## Ga4InAlSeS5 (Cm, No. 8)
PBEsol+D3(BJ) results
remark: doubtful: it includes the strain energy of another functional's geometry
energy of mixing ΔE_mix (reference states: In2Ga4SeS5 and Al2Ga4SeS5, both in space group Cm): -0.575 meV/atom